Calculations on Ge2WSe7 (P2) with r²SCAN yield a magnetic moment of 0.00 μB per atom. With r2SCAN+U+rVV10, we obtain for SnCoO4 (Pnma) (remark: the magnetic order is undecided) a magnetic moment of 0.17 μB per atom. With r²SCAN, we obtain for TiNb4Te2S6 (P63/mmc) a largest local moment of 0.71 μB, a saturation magnetisation μ_0M_s of 0.00 T, a Fermi-level spin polarization magnitude of 0.00 % and an energy of the lowest non-ferromagnetic order relative to the ferromagnetic state of -50.2 meV per magnetic atom. Calculations on ReSi18N30H11 (P1) with r²SCAN yield a ΔH_f of -0.96 eV per atom. Calculations on Al5CuCoFe3 (Pm) with r²SCAN yield a ΔH_f of -0.28 eV per atom. With PBEsol+DMFT at 600 K with a fixed double counting, paramagnetic, we obtain for Al10FeCr (P312) (double counting: fixed, bands: pbesol, kelvin: 600) a DMFT bandgap E_g in the PM phase of 0.0 eV, a m*/m_DFT from DMFT of 1.43, a Sommerfeld coefficient γ per formula unit from DMFT of 17.6 mJ/(mol K²), a long-time local moment from DMFT of 0.59 μB and an instantaneous local moment from dynamical mean-field theory of 2.19 μB. Calculations on NiVC (P42/mmc) with r²SCAN yield a mass density of 6.57 g/cm^3, an energy relative to competing phases of 315 meV per atom, a cohesion energy of 5.74 eV per atom and a D(E_F) of 0.30 per eV per atom. Calculations on InCrBr7 (P-1) with r2SCAN+U+rVV10 yield a mass density of 4.54 g/cm^3 and an energy relative to competing phases of 15 meV per atom. With r²SCAN, we obtain for HfY2H7 (P-3m1) a mass density of 6.40 g/cm^3, an energy relative to competing phases of 39 meV per atom, a cohesion energy of 3.74 eV per atom and a D(E_F) of 0.15 per eV per atom. With r2SCAN+D4, we obtain for VFe3SeS3 (Cc) a largest local moment of 3.23 μB, a saturation magnetisation μ_0M_s of 0.00 T and an energy of the lowest non-ferromagnetic order relative to the ferromagnetic state of -197 meV per magnetic atom. Calculations on Ga3LaO6 (Pna21) with r²SCAN yield a mass density of 6.16 g/cm^3, an energy relative to competing phases of 37 meV per atom and a cohesion energy of 5.44 eV per atom.